Calculated properties

crystal; symmetry; case; method; remark; ²⁷Al Fermi contact coupling A_iso [MHz]; axial part b of the aluminum-27 hyperfine interaction (A∥ = A_iso + 2b) [MHz]
wurtzite AlN; P63mc; Be on Al's site next to Hf on Al's site, charge -1, spin 1/2, about C1 symmetry, nucleus: Al with 4 N at 1.87 to 1.90 Å, 3.35 Å from the atom with the most spin; r2SCAN on HSE06 geometries; the isotropic part lacks core polarization; 43.3; 2.05